Computed values

formula	symmetry	system	theory	Eg of the adopted band structure in HSE06 with spin-orbit interaction [eV]
BeCdSe2	I-42d	temperature: 600, bands: hse06, carriers: electrons, doping: 19	r2SCAN's bands fitted to HSE06's (with spin-orbit coupling)	2.70